When MoCoB (Pnma) is calculated with r²SCAN, the magnetization M is 0.00 μB/atom. We ran r²SCAN on SrO2 (C2) and found that its magnetization M is 0.00 μB/atom. We ran r2SCAN+rVV10 on Mg4BAsSe4 (Cm) and found that its magnetization M is 0.00 μB/atom. We ran r²SCAN on Cs2BaBr4 (I-42d) and found that its magnetization M is 0.00 μB/atom. When Sc5PdH4 (P4/mmm) is calculated with r²SCAN (remark: the magnetic order is undecided), the magnetization M is 0.20 μB/atom. We ran r2SCAN+rVV10 on Rh2RuTe6 (Pnma) and found that its magnetization M is 0.00 μB/atom. When Ga3S4 (Cc) is calculated with r2SCAN+rVV10, the magnetization M is 0.00 μB/atom. When TaCo3CuAs4 (P2_1/m) is calculated with r2SCAN+rVV10 (remark: the magnetic order is undecided), the magnetization M is 0.06 μB/atom. When Li2AgSiO4 (Pc) is calculated with r²SCAN, the magnetization M is 0.00 μB/atom. We ran r²SCAN on Ba2Ru2ZnSb4 (I4/mmm) and found that its magnetization M is 0.00 μB/atom. We ran r²SCAN on WFePt2 (I4/mmm) and found that its magnetization M is 0.56 μB/atom. We ran r2SCAN+U on CrTiMoO6 (P42nm) and found that its magnetization M is 0.44 μB/atom. When SrI2 (Pnma) is calculated with r²SCAN, the magnetization M is 0.00 μB/atom. When TaO2(NO3) (I4/m) is calculated with r2SCAN+rVV10, the magnetization M is 0.00 μB/atom. We ran r2SCAN+rVV10 on V2SiSe5 (C2/m) (remark: the magnetic order is undecided) and found that its magnetization M is 0.00 μB/atom. When CoRuWTe6 (P21) is calculated with r2SCAN+rVV10 (remark: the magnetic order is undecided), the magnetization M is 0.00 μB/atom.